First-principles data

We ran BEEF-vdW on a neutral Mg vacancy (site 3 of 3) in Mg5Ag4Cu in P4/mmm (40-atom cell) and found that its density of states within about 0.4 eV of the Fermi energy is 0.299 states/eV per atom.